| Crystal | Space group | Case | Theory | Remark | Result |
|---|---|---|---|---|---|
| HfZnGa | P-62m | - | DFT-PBEsol | - | theoretical density 10.55 g/cm3; average nearest-neighbor distance ⟨dNN⟩ 2.629 angstrom; lattice constant a 7.296 angstrom; unit-cell edge length c 3.211 angstrom; average nearest-neighbor distance around Zn (CN = 9) 2.722 angstrom |
| C49 TiSi2 | Cmcm | gallium substitutional on silicon (8-fold site), under +1.5% of biaxial strain in the (010) plane, 6.25% Ga | DFT (LDA) | - | mean density of states in a window of roughly ±0.4 eV centred on EF 0.295 states/eV per atom |
| PtIn2 | Fm-3m | (110) surface, 4.5 Å film | PET-OMAD-S (machine-learned potential) | - | surface energy per unit area 0.93 J/m^2 |
| In2GaAlO6 | P-6m2 | neutral missing indium atom, 30-atom cell, from the pure elements | LAK | doubtful: it includes the strain energy of another functional's geometry | formation energy E_f 9.89 eV |
| GaAl2Sb3 | - | (11-20)-oriented slab, about 9 Å thick ({110} on the underlying cubic axes) | PBE+D3(BJ) | - | calculated Eg 0.70 eV |
| Sc4InN5 | I4/mmm | (110) surface, 6.8 Å film | PET-OMat-S+D3(BJ) (machine-learned potential) | - | surface energy per unit area 1.53 J/m^2 |
| pyrite-type PdSe2 | - | neutral missing palladium atom, 24-atom cell | DFT-PBE | - | mean density of states in a window of roughly ±0.4 eV centred on EF 0.577 states/eV per atom |
| Si2CGe | P3m1 | - | DFT-PBE | - | lattice constant a 3.479 angstrom; unit-cell edge length c 11.82 angstrom |
| BiSb3Se3Te3 | Cm | neutral Sb-on-Se antisite (next to 3 Bi and 3 Sb), 30-atom cell | PBE0 | - | calculated width of the largest electronic gap close to EF 0.201 eV; calculated occupied-unoccupied gap 0.000 eV |
| CsTeO4 | I4_1/amd | - | PBE+D3(BJ) | - | mean density of states in a window of roughly ±0.4 eV centred on EF 0.838 states/eV per atom |
| ordered PdSi0.5Ge0.5 (010) surface | Pmc2_1 | 18.5 Å film | DFT (r2SCAN) | - | surface energy per unit area 1.62 J/m^2 |
| diamond cubic Si (111) surface | Fd-3m | 12.6 Å film, hydrogen-capped | SCAN | - | ionization energy 4.95 eV |